First-principles data

a-SiO2 (4.1 OH/nm²), reaction O-H* + MoO2Cl2 → O-MoO2Cl* + HCl at a full inhibitor layer of (dimethylamino)dimethyl(octyl)silane (bound by SiMe2(nOct)(NMe2) + H* → SiC10H23* + C2H7N; 2.8 per nm²), 1.45 nm² supercell by optB88-vdW//r2SCAN+rVV10 (remark: not checked against measurements; one patch of a glass that a learned potential made; the slab has a lower form) → reaction energy before product desorption, relative to the separated reactants 1.02 eV
AlN(0001), with NH2 on three in four of the top Al atoms and NH3 on the rest, carrying the product of N-H* + Ru(dmpd)2 → N-Ru(dmpd)* + Hdmpd, reaction Ru(dmpd)* + H2 → RuH* + Hdmpd, lateral cell area 1.00 nm², under 10 Pa of gas by transition-state theory on optB88-vdW//r2SCAN+rVV10 (remark: not checked against measurements; a structure isn't fully relaxed; the polar slab has an unscreened field; the precursor's own reaction is doubtful; the reference surface relaxed to a lower form) → Arrhenius activation energy for desorption of the gaseous product at 250 °C 2.59 eV, decadic logarithm of the rate constant for release of the gaseous product from the surface in s⁻¹ at 250 °C -5.6
bare W(110) slab, reaction Mo(NtBu)2(NMe2)2 → Mo(NtBu)2(NMe2)* + NMe2* (Mo(NtBu)2(NMe2)2 = bis(tert-butylimido)bis(dimethylamido)molybdenum) at a full inhibitor layer of aniline (bound by aniline → C6H6N* + ½ H2; 2.7 per nm²), less one molecule per cell,, lateral cell area 1.48 nm², under 10 Pa of gas by transition-state theory on optB88-vdW//r2SCAN+rVV10 (remark: not checked against measurements; an unconfirmed saddle; the product can fall back, so it assumes a further step that takes 1 s; with estimated vibrations) → log10 of the site-normalized net reaction rate in s⁻¹ at 150 °C, with competing channels neglected -4.2, log10 of the site-normalized net reaction rate in s⁻¹ at 250 °C, with competing channels neglected -6.3, log10 of the site-normalized net reaction rate in s⁻¹ at 350 °C, with competing channels neglected -8.4
Si0.5Ge0.5(100), with OH on each dimer's Si and H on its Ge, on alternate sides of the row, reaction Ge-H* + MoOCl4 → Ge-(MoOCl4·H)*, 1.22 nm² cell by r2SCAN+rVV10 (remark: one random arrangement of the alloy) → r(H–Mo) for the bond formed, product structure 1.65 Å, r(O–Ge) for the bond formed, product structure 1.88 Å
TiN (100), bare, reaction [C11H19O2]* + Ru(tmm)(CO)3 → [C11H19O2]Ru(tmm)(CO)2* + CO (Ru(tmm)(CO)3 = tricarbonyl(trimethylenemethane)ruthenium) at a full inhibitor layer of 2,2,6,6-tetramethyl-3,5-heptanedione (enol) (bound by Hthd → C11H19O2* + ½ H2; 1.7 per nm²), less one molecule per cell,, lateral cell area 1.78 nm², under 10 Pa of gas by transition-state theory on r2SCAN+rVV10 (remark: not checked against measurements; a lower path may exist; a structure isn't fully relaxed; from a constrained structure, not a true saddle; its electronic state is in doubt; with estimated vibrations) → Arrhenius activation energy of the reaction from the adsorbed state at 250 °C 3.98 eV, log10 of the prefactor of the reaction from the adsorbed state in s⁻¹ at 250 °C 13.1, log10[k(250 °C)/s⁻¹] for the adsorbed precursor state reacting -25.3, log10 of the reactive sticking probability at 250 °C -30.4
amorphous MoO3 slab with a surface OH density of 4.1 per nm², modeling the native oxide on molybdenum, reaction O-H* + Ru(EtCp)2 → O-Ru(EtCp)* + EtCpH (Ru(EtCp)2 = bis(ethylcyclopentadienyl)ruthenium) at a full inhibitor layer of pyridine (bound by pyridine → C5H4N* + H*; 2.0 per nm²), less one molecule per cell,, 1.46 nm² supercell by HSE06-D3(BJ)//r2SCAN+rVV10 (remark: not checked against measurements; one patch of a glass that a learned potential made) → overall energy change of reaction from isolated reactants to isolated products 1.45 eV
amorphous HfO2 with 6.7 OH per nm², carrying the product of O-H* + MoOF4 → O-MoOF3* + HF, reaction MoOF3* + H2 → MoHOF2* + HF, lateral cell area 1.19 nm², under 10 Pa of gas by transition-state theory on rev-vdW-DF2//r2SCAN+rVV10 (remark: not checked against measurements; an unconfirmed saddle; one patch of a glass that a learned potential made; the precursor's own reaction is doubtful; with estimated vibrations) → Arrhenius activation energy of the reaction from the adsorbed state at 250 °C 1.06 eV, log10[k(250 °C)/s⁻¹] for the adsorbed precursor state reacting 1.8, log10 of the reactive sticking probability at 250 °C -13.2
bare Ru(0001) slab, reaction RuCpEt(CO)2 → Ru(C5H5)Et(CO)* + CO* (RuCpEt(CO)2 = dicarbonyl(cyclopentadienyl)(ethyl)ruthenium) at a full inhibitor layer of butanethiol (bound by BuSH → C4H9S* + ½ H2; 5.7 per nm²), less one molecule per cell,, lateral cell area 1.57 nm², under 10 Pa of gas by transition-state theory on r2SCAN+rVV10 (remark: not checked against measurements; from a constrained structure, not a true saddle; the inhibitors move aside, over an unknown barrier; the top may be a constrained point on the way into the layer; with estimated vibrations) → log10[k(250 °C)/s⁻¹] for the adsorbed precursor state reacting -1.0
Si0.5Ge0.5(100)-(2×1), with one H on each dimer atom versus methylated amorphous SiO2 (a model of SiOCH), with 2.8 Si-CH3 and 1.4 OH per nm², initial uptake of bis(ethylcyclopentadienyl)ruthenium with no inhibitor, precursor supplied at 10 Pa by transition-state theory on rev-vdW-DF2//r2SCAN+rVV10 (no better than guessing on published processes) (remark: this method missed its lab check on sticking probabilities; first steps on ideal surfaces, not a film's selectivity; one patch of a glass that a learned potential made; the slab may have a lower form; this approach missed its lab check on selectivity; uptake on SiOCH may be too high) → log10[R(H/SiGe)/R(SiOCH)] at T = 250 °C 1.4, log10[R(H/SiGe)/R(SiOCH)] at T = 350 °C 0.6
amorphous Al2O3 with 7.2 OH per nm², WOCl4 adsorbed on a full inhibitor layer of aniline (bound by aniline + OH* → C6H6N* + H2O; 4.5 per nm²), less one molecule per cell,, 1.11 nm² cell by r2SCAN+rVV10 (remark: one patch of a glass that a learned potential made; the slab has a lower form) → shortest distance from the molecule's O to an inhibitor's H 2.12 Å, minimum Cl(molecule)–Al(surface) distance 2.59 Å, W height of the precursor above the pristine layer's top heavy atom -0.8 Å, net Bader charge of the adsorbed molecule -0.49 e
bare Mo(110) slab, reaction Mo(CO)6 → Mo(CO)5* + CO* at a full inhibitor layer of 3-hexyne (bound by hexyne → C6H9* + ½ H2; 3.3 per nm²), less one molecule per cell,, 1.54 nm² supercell by rev-vdW-DF2//r2SCAN+rVV10 (remark: not checked against measurements; from a constrained structure, not a true saddle; other bonds change too; the inhibitors move aside, over an unknown barrier; the top may be a constrained point on the way into the layer) → transition-state level, with the zero of energy at the separated reactants -0.09 eV, TS energy on the inhibited surface relative to that on the uninhibited surface, each at its best site 4.53 eV
(0001) surface of β-Si3N4 bearing 6.0 Si-H bonds and 6.0 NH groups per square nanometer, reaction MoF6 → MoF5* + F* (opening one of the surface's Si-N bonds), 1.50 nm² supercell by rev-vdW-DF2//r2SCAN+rVV10 (remark: not checked against measurements) → reaction energy before product desorption, relative to the separated reactants 0.28 eV